trigonal CsTlTcCl₆ in P3̄1c | r2SCAN+rVV10 | average partial charge on cesium by Bader partitioning 0.89 e | average partial charge on thallium by Bader partitioning 0.79 e | average partial charge on technetium by Bader partitioning 1.74 e | average partial charge on chlorine by Bader partitioning -0.57 e
cubic RuPdAl₂ in Fm3̄m | DFT (r2SCAN) | average partial charge on ruthenium by Bader partitioning -2.23 e | average partial charge on palladium by Bader partitioning -1.79 e | average partial charge on aluminum by Bader partitioning 2.01 e
orthorhombic CuInZrTe₃ in Cmcm | r2SCAN+rVV10 | average partial charge on copper by Bader partitioning 0.13 e | average partial charge on indium by Bader partitioning 0.62 e | average partial charge on zirconium by Bader partitioning 1.74 e | average partial charge on tellurium by Bader partitioning -0.83 e
MoCrNi2 in I4/mmm | DFT (r2SCAN) | average partial charge on molybdenum by Bader partitioning 0.36 e | average partial charge on chromium by Bader partitioning 0.62 e | average partial charge on nickel by Bader partitioning -0.49 e
RbCuNb3Cl9 in P-1 | DFT (r2SCAN) | average partial charge on rubidium by Bader partitioning 0.89 e | average partial charge on copper by Bader partitioning 0.68 e | average partial charge on niobium by Bader partitioning 1.38 e | average partial charge on chlorine by Bader partitioning -0.64 e
tetragonal CaNi₂Sb₂ in P4/nmm | DFT (r2SCAN) | average partial charge on calcium by Bader partitioning 1.42 e | average partial charge on nickel by Bader partitioning -0.39 e | average partial charge on antimony by Bader partitioning -0.33 e
orthorhombic BaGd₂NiO₅ in Immm | r2SCAN+U | average partial charge on barium by Bader partitioning 1.55 e | average partial charge on gadolinium by Bader partitioning 2.08 e | average partial charge on nickel by Bader partitioning 1.25 e | average partial charge on oxygen by Bader partitioning -1.39 e
monoclinic Ag₂PtO₄ in C2/m | DFT (r2SCAN) | average partial charge on silver by Bader partitioning 0.80 e | average partial charge on platinum by Bader partitioning 1.83 e | average partial charge on oxygen by Bader partitioning -0.86 e
cubic Fr₂KYAt₆ in Fm3̄m | r2SCAN+rVV10 | average partial charge on francium by Bader partitioning 0.86 e | average partial charge on potassium by Bader partitioning 0.78 e | average partial charge on yttrium by Bader partitioning 1.91 e | average partial charge on astatine by Bader partitioning -0.74 e
Sr2Pd4Zn3Ga in P-4m2 | DFT (r2SCAN) | average partial charge on strontium by Bader partitioning 1.41 e | average partial charge on palladium by Bader partitioning -0.86 e | average partial charge on zinc by Bader partitioning 0.13 e | average partial charge on gallium by Bader partitioning 0.21 e
Rb2SrF4 in Pbca | DFT (r2SCAN) | average partial charge on rubidium by Bader partitioning 0.90 e | average partial charge on strontium by Bader partitioning 1.69 e | average partial charge on fluorine by Bader partitioning -0.87 e
monoclinic Ca₅GaBi₆ in C2/m | r2SCAN+rVV10 | average partial charge on calcium by Bader partitioning 1.35 e | average partial charge on gallium by Bader partitioning -0.08 e | average partial charge on bismuth by Bader partitioning -1.12 e